LDA run on rock salt TiN (space group #225), (110) facet, 4.5 Å slab finished: electronic DOS in a window of about ±0.2 eV centered on the Fermi energy = 0.545 states/eV per atom
GGA-PBE run on GaAl (space group Aem2), In substituting for Ga, 1 in 16 finished: cell parameter a = 4.585 Å, b = 4.531 Å, cell parameter along the c axis = 7.836 Å, average distance from the impurity site to the 7 nearest atoms = 2.864 Å, relative change in volume per atom = 1.414 %